1. Ta2PdS6 (C2/m), electrons: HSE06 + SOC Seebeck coefficient at 300 K (doping 1e+18 per cm³) -585 μV/K, Seebeck coefficient at 300 K (doping 1e+19 per cm³) -410 μV/K, Seebeck coefficient at 300 K (doping 1e+20 per cm³) -212 μV/K, Seebeck coefficient at 300 K (doping 1e+21 per cm³) -38 μV/K